monoclinic ZrO2, V_O–Cl_O, charge -2, spin 1/2, on the O site with 4 Zr at a mean 2.21 Å and the O site with 3 Zr at a mean 2.09 Å, about C1 symmetry, nucleus: Zr with 7 O at 2.05 to 2.40 Å, 5.65 Å from the atom with the most spin
functional: HSE06 hybrid DFT
remark: hardly checked against measurements for such a metal; much of the isotropic part may be the PAW potential's error; the isotropic part is numerically unsure by about 3 MHz; the orbital term is left out, and may be large; the isotropic part lacks core polarization
principal ⁹¹Zr hyperfine value (smallest in size): -11.8 MHz
principal ⁹¹Zr hyperfine value (middle in size): -13.8 MHz
principal ⁹¹Zr hyperfine value (largest in size): -13.9 MHz

sinoite (Si2N2O), V_O–F_O, net charge +1, C1 with pseudo-Cs symmetry
functional: r2SCAN meta-GGA
mean distance from F to 2 Si neighbours (for the defect's F): 1.790 Å
net spin moment: 0 μB

R-type 2L-MoS2 in a sliding-induced stacking transition from AbA BcB to AbA CaC, biaxial strain ε = +2%, site order: bottom to top, uppercase = anion
functional: DFT-LDA
remark: not checked against measurements
energy of a shear domain wall (Frenkel-Kontorova model): 1.063 eV/nm
energy of a tensile domain wall (Frenkel-Kontorova model): 1.721 eV/nm
width of a tensile domain wall (Frenkel-Kontorova model): 5.24 nm

Al(CH3)ClF(ads) → Al(CH3)F(ads) + Cl(ads) on IrAl(110) with mixed Al/Ir termination
functional: harmonic transition-state theory on optB88-vdW//rev-vdW-DF2
remark: the same calculation in rev-vdW-DF2 missed its lab check on barriers
log10 of the forward rate constant in s⁻¹ (200 °C): 9.1
log10 of the forward rate constant in s⁻¹ (300 °C): 9.8
log10 of the forward rate constant in s⁻¹ (400 °C): 10.2
log10 of the backward rate constant in s⁻¹ (300 °C, per site at unit coverages): 10.2
log10 of the reaction probability per collision from the gas (300 °C): 0.0